| Formula | Symmetry | Case | Functional | Result |
|---|---|---|---|---|
| NSc2Ti6 | P-3m1 | - | DFT (PBEsol) | lowest zone-center optical phonon frequency (negative if imaginary) 119.3 cm-1 |
| Ba5Ga6 | P-6m2 | - | DFT (PBEsol) | lowest zone-center optical phonon frequency (negative if imaginary) 43.20 cm-1 |
| Hf2O8Sr2Zr | C2/m | on the lattice of Ba2Hf2ZrO8 | GW (G0W0@r2SCAN) | calculated E_g^dir 6.198 eV |
| Ga2Ge2Te5 | P-3m1 | -1% biaxial strain in the (0001) plane | r2SCAN+rVV10 | D(E) averaged from about 0.2 eV below to about 0.2 eV above E_F 0.352 states/eV per atom; mean biaxial stress (tension positive) -0.920 GPa |
| barium azide (BaN6) | P21/m | - | vdW-DF3-opt2 | volume per atom 16.0 Å³/atom |
| Al2NiPt | P4/mmm | P4/mmm order with 67% unlike pairs | DFT (PBEsol) | D(E) averaged from about 0.4 eV below to about 0.4 eV above E_F 0.422 states/eV per atom |
| MgPt2Al | P4/mmm | +1% uniaxial strain along [001] | HSE06 hybrid DFT | calculated E_g 0.00 eV |
| HfInN4Ti2 | P2/m | - | OFR2 | calculated E_g 0.00 eV |
| stibivanite (Sb2VO5) | C2/c | spins alternating (001) planes | mTASK | highest spin moment of any atom 1.168 Bohr magnetons |
| layered LiCrO2 | R-3m | spins alternating (10-11) planes | DFT (PBEsol) | density ρ 4.453 g/cm^3; average nearest-neighbour interatomic distance 2.002 Å |
| AgO2Tl | R-3m | - | r2SCAN meta-GGA | volume per atom 16.3 Å³/atom |
| NiPdSi4Ti2 | Pm | - | r2SCAN+rVV10 | D(E) averaged from about 0.2 eV below to about 0.2 eV above E_F 0.371 states/eV per atom |